Calculated properties

| Formula | Case | Theory | Remark | log10 of the reverse reaction rate per site in s⁻¹ at unit coverages and 300 °C |
|---|---|---|---|---|
| the reaction CH3OH* → CH2OH* + H* on Mo(110) precovered with 10.7 F per nm² | 1.12 nm² cell | harmonic transition-state theory on RPBE//rev-vdW-DF2 | the layer rearranges into a higher form than its reference, and a lower one may exist; the layer has a lower arrangement that the search missed; the barrier may be too high, as the path starts above the reactants' lowest state; counts from the reactant's rearranged layer; the top may be too high, as its layer is in a higher form than the reactant's | 0.0 |